Simulation summary

ordered MgSe0.2Te0.8 [I-4] was studied in PBEsol, where its V/N equals 31.8 Å³ per atom.